We ran r2SCAN with HSE06 band edges on a missing selenium atom in ScAgSrSe3 (Pnma, #62) (site 4c at 0.12 0.25 0.87, in the growth that favours it most) (remark: further charges may be stable) and found that its midgap formation energy is 1.67 eV.

When the (14-50) surface of CsBrF6 (R-3) (ending in 2 F (out of CsBrF6) over CsBrF4 (out of CsBrF6) and CsBrF6) is calculated with r2SCAN, the theoretical surface electronic gap is 4.33 eV.

We ran r2SCAN on the (21-34) facet of AlY3O6 (R-3, #148) (Y2O3-terminated, with YO3 beneath, from the bulk band edges) and found that its ionization potential is 5.38 eV.

When substitutional tin on the gallium site complexed with a missing gallium atom in ZnGaInO4 (P2/m, #10) (an ordered alloy) is calculated with HSE06 (remark: the host may rearrange around Sn_Ga–v_Ga(+1)), the metastable charge-state transition level (+1/0) referenced to the VBM is 1.52 eV and the metastable charge-state transition level (+1/0) under the CBM is 1.46 eV.